Computed values

When La2Ru3RhSi4 [P-4m2] is calculated with r2SCAN meta-GGA, the La 5d partial density of states at the Fermi level per eV per La atom is 0.62, the La 4f partial density of states at the Fermi level per eV per La atom is 0.067, the Ru 4d partial density of states at the Fermi level per eV per Ru atom is 0.42, the Rh 4d partial density of states at the Fermi level per eV per Rh atom is 0.24 and the Si 3p partial density of states at the Fermi level per eV per Si atom is 0.23. We ran r2SCAN+rVV10 on Ge2La2Se [R-3m] and found that its La 5d partial density of states at the Fermi level per eV per La atom is 0.50, its La 4f partial density of states at the Fermi level per eV per La atom is 0.12, its Ge 4s partial density of states at the Fermi level per eV per Ge atom is 0.037, its Ge 4p partial density of states at the Fermi level per eV per Ge atom is 0.23 and its Se 4p partial density of states at the Fermi level per eV per Se atom is 0.058.